W2NiB2 [Immm], r2SCAN structure, axes a < b < c
functional: LAK + Boltzmann transport with a constant relaxation time
remark: the same calculation in r2SCAN missed its lab check on Hall coefficients for a constant mean free path
ordinary low-field Hall coefficient RH for B ∥ a at 295 K (negative for electrons): 8.87 ×10⁻¹⁰ m³/C
ordinary low-field Hall coefficient RH for B ∥ b at 295 K (negative for electrons): -5.06 ×10⁻¹⁰ m³/C
low-field ordinary Hall coefficient RH at 295 K for B ∥ c: 6.04 ×10⁻¹⁰ m³/C
low-field ordinary Hall constant at 295 K, averaged over field directions (positive if hole-like): 3.28 ×10⁻¹⁰ m³/C

an isolated pair of neutral Zr and Os atoms, lowest electronic state found, spin-unrestricted
functional: scalar-relativistic r2SCAN
remark: spin-contaminated, so the true ground state's may differ
net unpaired electron count at an internuclear distance of 0.8 Å: 0.00